Calculated properties

formula; symmetry; method; calculated energy band gap [eV]
trigonal Mg4S7SeZn4; P3m1, no. 156; hybrid DFT (HSE06); 3.1